Calculated properties

The reaction [C2H3O2]* + Ru(tmm)(CO)3 → [C2H3O2]Ru(tmm)(CO)2* + CO (Ru(tmm)(CO)3 = tricarbonyl(trimethylenemethane)ruthenium) at a full inhibitor layer of acetic acid (bound by AcOH → C2H3O2* + ½ H2; 7.4 per nm²) on pristine W(110) (1.48 nm² cell) was studied in r2SCAN+rVV10 (remark: an unconfirmed saddle), where its atoms-in-molecules (AIM) charge of the reacting O atom at the transition state equals -1.24 e, its atoms-in-molecules (AIM) charge of the reacting Ru atom at the transition state equals 0.87 e and its atoms-in-molecules (AIM) charge of the reacting C atom at the transition state equals 1.14 e.
Within r2SCAN+rVV10, the reaction O-H* + HfCl4 → O-HfCl3* + HCl at a full inhibitor layer of (dimethylamino)trimethylsilane (bound by SiMe3(NMe2) + H* → SiC3H9* + C2H7N; 2.7 per nm²) on amorphous Al2O3 with 7.2 OH/nm² (1.11 nm² cell) (remark: one patch of a glass that a learned potential made; the slab has a lower form) is found to have an atoms-in-molecules (AIM) charge of the reacting O atom at the transition state of -1.55 e, an atoms-in-molecules (AIM) charge of the reacting H atom at the transition state of 0.42 e, an atoms-in-molecules (AIM) charge of the reacting Hf atom at the transition state of 2.55 e and an atoms-in-molecules (AIM) charge of the reacting Cl atom at the transition state of -0.46 e.
The reaction O-H* + HfI4 → O-HfI3* + HI at a full inhibitor layer of butylphosphonic acid (bound by BuPO3H2 + OH* → PC4H10O3* + H2O; 3.4 per nm²) on amorphous SiO2 with 4.1 OH/nm² (1.45 nm² cell) was studied in r2SCAN+rVV10 (remark: an unconfirmed saddle; one patch of a glass that a learned potential made; the slab has a lower form), where its atoms-in-molecules (AIM) charge of the reacting O atom at the transition state equals -1.49 e, its atoms-in-molecules (AIM) charge of the reacting H atom at the transition state equals 0.17 e, its atoms-in-molecules (AIM) charge of the reacting Hf atom at the transition state equals 2.36 e and its atoms-in-molecules (AIM) charge of the reacting I atom at the transition state equals -0.17 e.
Within r2SCAN+rVV10, the reaction [C5H9O2]* + Ru(tmm)(CO)3 → [C5H9O2]Ru(tmm)(CO)2* + CO (Ru(tmm)(CO)3 = tricarbonyl(trimethylenemethane)ruthenium) at a full inhibitor layer of pivalic acid (bound by tBuCOOH → C5H9O2* + ½ H2; 3.4 per nm²) on bare Cu(111) (1.48 nm² cell) (remark: an unconfirmed saddle) is found to have an atoms-in-molecules (AIM) charge of the reacting O atom at the transition state of -1.23 e, an atoms-in-molecules (AIM) charge of the reacting Ru atom at the transition state of 0.89 e and an atoms-in-molecules (AIM) charge of the reacting C atom at the transition state of 1.19 e.
The reaction O-H* + HfCl4 → O-HfCl3* + HCl at a full inhibitor layer of ethanol (bound by EtOH + OH* → C2H5O* + H2O; 5.9 per nm²) on amorphous HfO2 with 6.7 OH per nm² (1.19 nm² cell) was studied in r2SCAN+rVV10 (remark: one patch of a glass that a learned potential made), where its atoms-in-molecules (AIM) charge of the reacting O atom at the transition state equals -1.33 e, its atoms-in-molecules (AIM) charge of the reacting H atom at the transition state equals 0.47 e, its atoms-in-molecules (AIM) charge of the reacting Hf atom at the transition state equals 2.58 e and its atoms-in-molecules (AIM) charge of the reacting Cl atom at the transition state equals -0.59 e.
The reaction [C2H3O2]* + Ru(tmm)(CO)3 → [C2H3O2]Ru(tmm)(CO)2* + CO (Ru(tmm)(CO)3 = tricarbonyl(trimethylenemethane)ruthenium) at a full inhibitor layer of acetic acid (bound by AcOH + OH* → C2H3O2* + H2O; 4.5 per nm²) on hydroxylated m-ZrO2(-111) slab carrying 4.5 bridging OH per nm² (1.33 nm² cell) was studied in r2SCAN+rVV10, where its atoms-in-molecules (AIM) charge of the reacting O atom at the transition state equals -1.25 e, its atoms-in-molecules (AIM) charge of the reacting Ru atom at the transition state equals 0.88 e and its atoms-in-molecules (AIM) charge of the reacting C atom at the transition state equals 1.18 e.
The reaction O-H* + MoO2Br2 → O-MoO2Br* + HBr on β-Si3N4(0001) with 6.0 OH and 6.0 NH per nm² (1.50 nm² cell) was studied in r2SCAN+rVV10 (remark: the slab has a lower form), where its atoms-in-molecules (AIM) charge of the reacting O atom at the transition state equals -1.37 e, its atoms-in-molecules (AIM) charge of the reacting H atom at the transition state equals 0.43 e, its atoms-in-molecules (AIM) charge of the reacting Mo atom at the transition state equals 2.49 e and its atoms-in-molecules (AIM) charge of the reacting Br atom at the transition state equals -0.49 e.
The reaction [C5H7O2]* + Mo(C6H6)2 → [C5H7O2]Mo(C6H6)* + C6H6 at a full inhibitor layer of acetylacetone (enol) (bound by Hacac → C5H7O2* + ½ H2; 3.4 per nm²) on TiN (100), bare (1.78 nm² cell) was studied in r2SCAN+rVV10 (remark: a spectator ligand has slipped on or left its metal; an unconfirmed saddle), where its atoms-in-molecules (AIM) charge of the reacting O atom at the transition state equals -1.18 e and its atoms-in-molecules (AIM) charge of the reacting Mo atom at the transition state equals 1.37 e.
The reaction O-H* + SiMe3(NMe2) → O-SiMe3* + HNMe2 (first ligand exchange) on La2O3 (0001) (hexagonal, hydroxylated, 10.0 OH/nm²) (1.20 nm² cell) was studied in r2SCAN+rVV10, where its Bader partial charge of the reacting oxygen atom at the transition state equals -1.48 e, its Bader partial charge of the reacting hydrogen atom at the transition state equals 0.59 e, its Bader partial charge of the reacting silicon atom at the transition state equals 3.02 e and its Bader partial charge of the reacting nitrogen atom at the transition state equals -1.30 e.
The reaction O-H* + MoCl5 → O-MoCl4* + HCl at a full inhibitor layer of butylphosphonic acid (bound by BuPO3H2 + OH* → PC4H10O3* + H2O; 5.6 per nm²), less one molecule per cell, on Cu2O(100) slab with 5.6 bridge-bonded OH per nm² (native Cu oxide model) (1.43 nm² cell) was studied in r2SCAN+rVV10 (remark: a surface atom is drawn up, over an unknown barrier; an unconfirmed saddle; the reference layer relaxed to a lower form), where its atoms-in-molecules (AIM) charge of the reacting O atom at the transition state equals -0.92 e, its atoms-in-molecules (AIM) charge of the reacting H atom at the transition state equals 0.47 e, its atoms-in-molecules (AIM) charge of the reacting Mo atom at the transition state equals 2.19 e and its atoms-in-molecules (AIM) charge of the reacting Cl atom at the transition state equals -0.43 e.
Within r2SCAN+rVV10, the reaction O-H* + PH3 → O-PH2* + H2 on amorphous Si2N2O slab bearing NH2 (1.7 nm⁻²), OH (3.4 nm⁻²) and NH (3.4 nm⁻²) (1.18 nm² cell) (remark: one patch of a glass that a learned potential made; the slab has a lower form) is found to have an atoms-in-molecules (AIM) charge of the reacting O atom at the transition state of -1.47 e and an atoms-in-molecules (AIM) charge of the reacting P atom at the transition state of 1.58 e.
The reaction O-H* + Hf(MeCp)2Me2 → O-Hf(MeCp)2Me* + CH4 (Hf(MeCp)2Me2 = dimethylbis(methylcyclopentadienyl)hafnium) on a-WO3 with 4.1 OH/nm² (W native oxide model) (1.46 nm² cell) was studied in r2SCAN+rVV10 (remark: one patch of a glass that a learned potential made), where its atoms-in-molecules (AIM) charge of the reacting O atom at the transition state equals -1.06 e, its atoms-in-molecules (AIM) charge of the reacting H atom at the transition state equals 0.55 e, its atoms-in-molecules (AIM) charge of the reacting Hf atom at the transition state equals 2.17 e and its atoms-in-molecules (AIM) charge of the reacting C atom at the transition state equals -0.52 e.
The reaction O-H* + Ru(tmm)(CO)3 → O-Ru(CO)3(tmm·H)* (Ru(tmm)(CO)3 = tricarbonyl(trimethylenemethane)ruthenium) at a full inhibitor layer of trimethoxy(propyl)silane (bound by Si(nPr)(OMe)3 + H* → SiC5H13O2* + CH4O; 2.0 per nm²), less one molecule per cell, on amorphous TiO2 with 4.1 OH/nm² (1.46 nm² cell) was studied in r2SCAN+rVV10 (remark: one patch of a glass that a learned potential made), where its atoms-in-molecules (AIM) charge of the reacting O atom at the transition state equals -1.20 e, its atoms-in-molecules (AIM) charge of the reacting H atom at the transition state equals 0.60 e, its atoms-in-molecules (AIM) charge of the reacting Ru atom at the transition state equals 0.96 e and its atoms-in-molecules (AIM) charge of the reacting C atom at the transition state equals -0.13 e.
The reaction MoO2Cl2 → MoOCl2* + O* at a full inhibitor layer of butanal (bound by butanal → C4H7O* + ½ H2; 5.9 per nm²), less one molecule per cell, on pristine Mo(110) (1.54 nm² cell) was studied in r2SCAN+rVV10 (remark: the inhibitors move aside, over an unknown barrier), where its atoms-in-molecules (AIM) charge of the reacting O atom at the transition state equals -1.11 e.